According to r2SCAN+rVV10, the (001) surface of Sc3AgO [I4/mcm] has a specific surface energy of 1.69 J m-2.

According to r2SCAN+rVV10, rhombohedral I2TeY2 [R-3m] has a density of 5.46 g/cc, a formation energy with respect to competing phases of 12 meV atom⁻¹, a cohesive energy of the solid of 4.34 eV atom⁻¹ and a N(E_F) of 0.45 per eV per atom.

According to r²SCAN, orthorhombic Ge5Rh3Sc2 [Cmc21] has a net spin moment of 0.00 μB/atom.

According to strained cells' levels (r2SCAN, without spin-orbit coupling), orthorhombic indium diiodide (InI2) [Pnna] has a deformation potential E_def of the valence band of 3.7 eV.

At the r²SCAN level, the (0001) face of trigonal Co3Fe2Ge [P-3m1] shows a specific surface energy of 2.18 J m-2.

At the r²SCAN level, tetragonal O4Sn2Ti [P42/mbc] shows an electronic contribution to the dielectric constant from r2SCAN of 6.48.

At the r2SCANh level, Pb2Ti3O8 [P21/m] shows a computed minimum direct band gap of 3.52 eV, a computed band gap in the presence of spin-orbit coupling of 3.40 eV, a density of 6.51 g/cc and a formation energy with respect to competing phases of 77 meV atom⁻¹.

At the HSE06 level, cubic Al3As4Ga [P-43m] shows a net spin moment of 0.00 μB/atom.

At the HSE06 level, Sr2CaBN3 [P4/mmm] shows a formation energy per atom of -0.96 eV atom⁻¹.

At the r2SCAN+U level, CuAu2RuO4 [P2/m] shows a B_0 of 146 GPa.

According to r2SCAN, with independent particles, orthorhombic Au5NdPd6 [Immm] has a film k at 193 nm of 1.66 and a 193 nm refractive index (RI) of the film of 1.39.

According to r²SCAN, orthorhombic Ag2GeHgS3Se [Pmn21] has an average volume per atom of 23.9 A^3/atom.

At the r2SCAN with the gap of HSE06, with independent particles level, wolframite-type scandium niobate shows a maximum principal index of refraction at λ = 450 nm of 2.31.

At the r²SCAN level, orthorhombic Ga3La3Ni2 [Cmcm] shows a ⟨ε_2^inter⟩ (λ = 800–2500 nm) of 40.8, a volume-normalized absorption cross-section of a small spherical particle in water, averaged over λ = 700–1350 nm of 5.6 μm² per μm³ and a volume-normalized absorption cross-section of a small spherical particle in water, averaged over λ = 400–700 nm of 17.8 μm² per μm³.

At the r2SCAN+rVV10 level, the (11-20) face of rhombohedral HgSe5Zn4 [R3m] shows a specific surface energy of 0.45 J m-2.

According to r²SCAN, the (100) face of Hägg carbide (C2Fe5) has a work function Φ of 4.22 eV.

At the HSEsol level, tetragonal CuGa3Sb2Te2 [P-4m2] shows a net spin moment of 0.00 μB/atom.

According to r²SCAN, rhombohedral AlPSeZn [R3m] has an aa component of the lattice thermal conductivity tensor at 300 K (BTE with r2SCAN force constants) of 26.84 W m-1 K-1, a component of the lattice thermal conductivity tensor along b at 300 K (DFT-r2SCAN, BTE) of 26.84 W m-1 K-1, a lattice thermal conductivity along the c axis at 300 K (BTE, r2SCAN) of 20.09 W m-1 K-1, a MFP below which phonons contribute 50% of κ_lat at 300 K (r²SCAN, BTE) of 133.6 nm, an average LTC at 300 K excluding isotope scattering, from r2SCAN Boltzmann transport calculations of 25.96 W m-1 K-1 and a relative weight of four-phonon processes in the scattering of heat-conducting phonons at 300 K (r2SCAN Boltzmann transport) of 11.9 %.

At the r2SCAN+U level, FePtSbO6 [P-31c] shows an average volume per atom of 11.0 A^3/atom.

According to HSE06, Ag2MgGeS4 [Pc] has a computed minimum direct band gap of 2.57 eV.

According to r²SCAN, tetragonal COTi4 [I41md] has a ρ(300 K) for 8 nm × 8 nm wire (r2SCAN, SOC-corrected where applicable) of 33.1 micro-ohm cm, an electron transport relaxation time τ_tr at 300 K (Drude model, r2SCAN, incl. any SOC correction) of 17.7 fs, a ρ_ph(77 K) from Ziman's formula (r2SCAN, with any SOC correction) of 2.73 micro-ohm cm, a r2SCAN plasma frequency of 2.72 eV, a relative increase in electron-phonon resistivity with temperature at 300 K in r²SCAN (spin-orbit correction included, if any) of 0.444 % per K and a ratio of worst-direction to best-direction resistivity in r2SCAN, after any SOC correction of 2.32.

At the Meep, on r2SCAN+U with the gap of HSE06 level, Bi2CuO4 [P4/ncc] shows a wire-grid polarisation extinction ratio for 248 nm light of 10.1 dB and a wire-grid transmittance T at λ = 248 nm of 65 %.

According to r2SCANh, orthorhombic KO5TaTi [Pnma] has an ε_inf of 3.76, a wavenumber of the lowest optical phonon at the Γ point of 30 cm-1 and a highest zone-centre phonon wavenumber with the longitudinal-optical (LO) correction of 982 cm-1.

According to Meep, on r2SCAN, orthorhombic Cu2In4Sc5 [Pbam] has a wire-grid polarisation extinction ratio for 365 nm light of 25.2 dB and a wire-grid transmittance T at λ = 365 nm of 65 %.